Compound & Space group & Case & Theory & Remark & Vacuum work function [eV] & experimental value \\
\hline
HfCo$_2$Si$_2$ (100) surface & I4/mmm & d$_{slab}$ = 3.7 Å & SCAN & - & 4.7 & - \\
Y$_3$C$_2$Br (11$\bar{2}$0) surface & P$\bar{3}$m1 & d$_{slab}$ = 5.4 Å & DFT (LDA) & - & 3.1 & - \\
Ta$_3$Ge$_2$Si$_4$ (001) surface & C222 & d$_{slab}$ = 20.0 Å & DFT-PBE & - & 4.3 & - \\
TaCo3 & R-3m & (0001) surface, 10.3 Å film & DFT-PBEsol & - & 5.0 & - \\
Ca$_2$Sr$_2$SiGe (100) surface & Pmn2$_1$ & d$_{slab}$ = 4.9 Å & DFT-PBE & - & 1.9 & - \\
PtPdTe$_2$ (11$\bar{2}$0) surface & P$\bar{3}$m1 & d$_{slab}$ = 8.4 Å & DFT-PBE & - & 4.6 & - \\
hcp Ir (0001) surface & P6$_3$/mmc & d$_{slab}$ = 20.0 Å & RPBE & - & 5.4 & Ir (Fm-3m): work function 5.26 eV \\
HfO$_2$ & - & slab model of the (100) surface, thickness ≈ 7 Å, S substituted for the outermost O & DFT-PBEsol & - & 4.2 & - \\
Mn2P2Se5S & - & sheet & DFT-PBE & not the ground state & 4.7 & - \\
BaS$_2$ (100) surface & Cmmm & d$_{slab}$ = 6.5 Å & PBEsol+D3 & - & 3.6 & - \\
hcp Zn (10$\bar{1}$0) surface & - & d$_{slab}$ = 13.7 Å & RPBE & - & 4.1 & Zn (P63/mmc): work function 4.3 eV (value at 0 K) \\
SnCuO2 & P4mm & sheet, 2 layers & PBE+D3(BJ)+U & doubtful: the k-mesh, or the interpolation on it, may be too coarse & 5.2 & - \\
W$_3$V (010) surface & Cmmm & d$_{slab}$ = 6.7 Å & DFT (LDA) & - & 4.9 & - \\
B2 CoGa (110) surface & Pm$\bar{3}$m & d$_{slab}$ = 16.3 Å & WC & - & 4.9 & - \\
AlNb (11$\bar{2}$0) surface & P$\bar{6}$m2 & d$_{slab}$ = 5.9 Å & DFT-PBEsol & - & 4.0 & - \\
AuCuSn2 & P-3m1 & (10-10) surface, 11.2 Å film & DFT-PBE & - & 4.3 & - \\